DFT results

Q: What does transition-state theory on r2SCAN+rVV10 give for the reaction MoCl5 → MoCl4* + Cl* at a full inhibitor layer of aniline (bound by aniline → C6H6N* + ½ H2; 3.5 per nm²), less one molecule per cell, on (2×1)-O/W(110) with 1/2 ML of O at 3-fold sites (1.70 nm² cell, gas at 10 Pa) (remark: not checked against measurements; a structure isn't fully relaxed; an unconfirmed saddle; the product can fall back, so it assumes a further step that takes 1 s; with estimated vibrations)?
A: The log10(net TOF / s⁻¹) at 250 °C, without competing reactions is 0.9, the log10(net TOF / s⁻¹) at 400 °C, without competing reactions is 0.7 and the log10(net TOF / s⁻¹) at 550 °C, without competing reactions is 0.5.

Task: estimate the transition-state theory on r2SCAN+rVV10 result for the reaction O-H* + Ru(EtCp)2 → O-Ru(EtCp)* + EtCpH (Ru(EtCp)2 = bis(ethylcyclopentadienyl)ruthenium) at a full inhibitor layer of 3-hexyne (bound by hexyne + H* → C6H11*; 2.8 per nm²) on wz-CoO(0001) with 5.7 bridging OH nm⁻², as a model of the native oxide on cobalt (1.40 nm² cell, gas at 10 Pa) (remark: not checked against measurements; from a constrained structure, not a true saddle; the final products' energy is unknown; with estimated vibrations).
Answer: log10(net TOF / s⁻¹) at 150 °C, without competing reactions -81.2, log10(net TOF / s⁻¹) at 250 °C, without competing reactions -65.9 and log10(net TOF / s⁻¹) at 350 °C, without competing reactions -55.4

Task: estimate the transition-state theory on optB88-vdW//r2SCAN+rVV10 result for the reaction HfCl4 → HfCl3* + Cl* at a full inhibitor layer of ethanol (bound by EtOH → C2H5O* + ½ H2; 6.7 per nm²) on pristine TiN(100) (1.78 nm² cell, gas at 10 Pa) (remark: not checked against measurements; from a constrained structure, not a true saddle; the top is only an upper limit; the top may be a constrained point on the way into the layer; with estimated vibrations).
Answer: log10(net TOF / s⁻¹) at 150 °C, without competing reactions -12.7 and log10(net TOF / s⁻¹) at 250 °C, without competing reactions -10.5

Task: estimate the transition-state theory on optB88-vdW//r2SCAN+rVV10 result for the reaction MoO2Cl2 → MoO2Cl* + Cl* at a full inhibitor layer of (dimethylamino)dimethyl(3,3,3-trifluoropropyl)silane (bound by SiMe2(C2H4CF3)(NMe2) → SiC7H15NF3* + ½ H2; 2.0 per nm²) on clean Mo(110) (1.54 nm² cell, gas at 10 Pa) (remark: not checked against measurements; an upper limit; other bonds change too; the adsorbed precursor is ionized, so this holds only at about one per cell; the inhibitors move aside, over an unknown barrier; with estimated vibrations).
Answer: log10(net TOF / s⁻¹) at 250 °C, without competing reactions 4.2, log10(net TOF / s⁻¹) at 400 °C, without competing reactions 4.2 and log10(net TOF / s⁻¹) at 550 °C, without competing reactions 4.1

Task: estimate the transition-state theory on ωB97M-V//r2SCAN+rVV10 result for the reaction HfCl4 → HfCl3* + Cl* at a full inhibitor layer of octylphosphonic acid (bound by OctPO3H2 + OH* → PC8H17O3* + H* + H2O; 5.0 per nm²) on a-HfO2 slab with 6.7 surface OH per nm² (1.19 nm² cell, gas at 10 Pa) (remark: not checked against measurements; from a constrained structure, not a true saddle; one patch of a glass that a learned potential made; the final products' energy is unknown; the reference layer relaxed to a lower form; with estimated vibrations).
Answer: log10(net TOF / s⁻¹) at 150 °C, without competing reactions -30.3, log10(net TOF / s⁻¹) at 250 °C, without competing reactions -24.8 and log10(net TOF / s⁻¹) at 350 °C, without competing reactions -21.1

Task: estimate the transition-state theory on r2SCAN+rVV10 result for the reaction Co(CO)3(NO) → Co(CO)2(NO)* + CO at a full inhibitor layer of (dimethylamino)trimethylsilane (bound by SiMe3(NMe2) + H* → SiC3H9* + C2H7N; 2.8 per nm²), less one molecule per cell, on a-SiO2 slab with 4.1 surface OH per nm² (1.45 nm² cell, gas at 10 Pa) (remark: not checked against measurements; from a constrained structure, not a true saddle; one patch of a glass that a learned potential made; the slab has a lower form; with estimated vibrations).
Answer: log10(net TOF / s⁻¹) at 150 °C, without competing reactions -13.2, log10(net TOF / s⁻¹) at 250 °C, without competing reactions -10.5 and log10(net TOF / s⁻¹) at 350 °C, without competing reactions -8.7

Task: estimate the transition-state theory on optB88-vdW//r2SCAN+rVV10 result for the reaction HfCl4 → HfCl3* + Cl* at a full inhibitor layer of aniline (bound by aniline → C6H6N* + ½ H2; 4.0 per nm²), less one molecule per cell, on (2×2)-O/Ru(0001) with 1/4 ML of O at hcp sites (1.76 nm² cell, gas at 10 Pa) (remark: not checked against measurements; from a constrained structure, not a true saddle; with estimated vibrations).
Answer: log10(net TOF / s⁻¹) at 150 °C, without competing reactions 3.4, log10(net TOF / s⁻¹) at 250 °C, without competing reactions 2.9 and log10(net TOF / s⁻¹) at 350 °C, without competing reactions 2.5

Q: What does transition-state theory on rev-vdW-DF2//r2SCAN+rVV10 give for the reaction [C2H5O]* + HfCl4 → Cl* + [C2H5O]HfCl3 at a full inhibitor layer of ethanol (bound by EtOH → C2H5O* + ½ H2; 4.7 per nm²) on clean Cu(111) (1.48 nm² cell, gas at 10 Pa) (remark: not checked against measurements; a lower path may exist; from a constrained structure, not a true saddle; the top may be a constrained point on the way into the layer; with estimated vibrations)?
A: The log10(net TOF / s⁻¹) at 150 °C, without competing reactions is -1.8, the log10(net TOF / s⁻¹) at 250 °C, without competing reactions is -1.5 and the log10(net TOF / s⁻¹) at 350 °C, without competing reactions is -1.2.